{"formula": "La4Sc", "sg": "R-3m", "case": "at 2 GPa", "xc": "r²SCAN+D3(BJ)-ATM", "N(E) within ~0.2 eV of EF [states/eV per atom]": 1.448}